Computed values

Calculations on CHC(O)CHCO on the (100) surface of rhodium with rev-vdW-DF2 yield a minimum adsorbate–surface C–Rh distance of 1.98 Å, a minimum adsorbate–surface O–Rh distance of 2.12 Å, a r_max(C–H), adsorbate-internal bonds of 1.10 Å, a longest C-C bond length in the adsorbate of 1.49 Å and a r_max(C–O), adsorbate-internal bonds of 1.32 Å.